Calculated properties

LAK predicts that the neutral point defect O_{i} in trigonal potassium hexafluorogermanate (27-atom cell, from the pure elements) (remark: doubtful: it includes the strain energy of another functional's geometry) has an E_form of 2.60 eV.

r²SCAN gives CaSe4Y2 in Imma, orthorhombic a calculated electronic band gap of 1.47 eV.